LaZnAl in Pnma, neutral O interstitial, 24-atom cell / r2SCAN / electronic DOS in a window of about ±0.4 eV centered on the Fermi energy: 0.439 states/eV per atom
Ni3InSn2 in P6/mmm, neutral vacancy on the In sublattice, 36-atom cell / BEEF-vdW / electronic DOS in a window of about ±0.4 eV centered on the Fermi energy: 0.526 states/eV per atom
Ca2ZnNBi in P4/mmm / HSE06 / electronic DOS in a window of about ±0.4 eV centered on the Fermi energy: 0.083 states/eV per atom
MnPt5P in P4/mmm, neutral interstitial N atom, 28-atom cell / AM05 / electronic DOS in a window of about ±0.4 eV centered on the Fermi energy: 0.427 states/eV per atom / near-EF spin polarization: 16.39 % / cell spin magnetic moment: 17.53 Bohr magnetons / maximum site-projected spin moment: 3.870 Bohr magnetons
MgTiZn6 in P4/mmm / PBEsol / electronic DOS in a window of about ±0.4 eV centered on the Fermi energy: 0.538 states/eV per atom
Si8CGe7 in Cm, neutral O interstitial, 32-atom cell / HSE06 / electronic DOS in a window of about ±0.4 eV centered on the Fermi energy: 0.065 states/eV per atom
dizirconium silicide (Zr2Si) in P31m / LDA / electronic DOS in a window of about ±0.4 eV centered on the Fermi energy: 0.847 states/eV per atom
Mg5Zn in P4/mmm, neutral interstitial O atom, 54-atom cell / r2SCAN / electronic DOS in a window of about ±0.4 eV centered on the Fermi energy: 0.363 states/eV per atom
Mg9Si5 in P63/m, Mo substituting for Mg (11-fold site), 1 in 18 / MS-PBEl / electronic DOS in a window of about ±0.4 eV centered on the Fermi energy: 0.254 states/eV per atom
MnPd14Cu in P4/mmm, Pt substituting for Pd (site 4 of 5), 1 in 28 / LDA / electronic DOS in a window of about ±0.4 eV centered on the Fermi energy: 1.414 states/eV per atom / near-EF spin polarization: 5.90 % / cell spin magnetic moment: 10.63 Bohr magnetons / maximum site-projected spin moment: 3.955 Bohr magnetons
FeCo2Ni2 in I4mm / vdW-DF-cx / electronic DOS in a window of about ±0.4 eV centered on the Fermi energy: 1.148 states/eV per atom / near-EF spin polarization: -47.59 % / maximum site-projected spin moment: 2.548 Bohr magnetons
MgAu6 in P4/mmm, neutral vacancy on the Mg sublattice, 28-atom cell / HISS / electronic DOS in a window of about ±0.4 eV centered on the Fermi energy: 0.219 states/eV per atom
CaMg2LaAg4 in R-3m, neutral Mg antisite on the La site, 32-atom cell / vdW-DF2 / electronic DOS in a window of about ±0.4 eV centered on the Fermi energy: 0.549 states/eV per atom
Y8GaTe4S3 in R-3m, Se substituting for Te (site 1 of 2), 1 in 8 / r2SCAN+SOC / electronic DOS in a window of about ±0.4 eV centered on the Fermi energy: 0.359 states/eV per atom
HfZrZn4 in F-43m, neutral Zr vacancy, 24-atom cell / HSE06 / electronic DOS in a window of about ±0.4 eV centered on the Fermi energy: 0.600 states/eV per atom
NdFe4Al8 in I4/mmm / PBEsol / electronic DOS in a window of about ±0.4 eV centered on the Fermi energy: 1.005 states/eV per atom / near-EF spin polarization: 21.47 % / maximum site-projected spin moment: 2.851 Bohr magnetons